Simulation summary

Q: What does PBE give for SnSi5Ge5C (Cm)?
A: The energy of mixing ΔE_mix (reference states: SnSi5Ge6 and SnSi5C6, both in space group Cm) is 95.28 meV/atom.